Formula & Case & Method & Remark & Vertical PL energy, valence band hole captured by the defect at q = +2 [eV] & Vertical photoionization energy for hole emission from charge state +3 [eV] \\
\hline
baddeleyite-type HfO2 & P replacing O, O site with Hf coordination number 3 and average bond distance 2.08 Å, supercell moment 0 μB for charge +3, 1 μB for charge +2, metastable atomic arrangement for charge +3 & HISS & it has rearranged away from the named sites; one charge is never the lowest (negative U); the host also self-traps holes; such values missed their lab check & 1.30 & 5.26 \\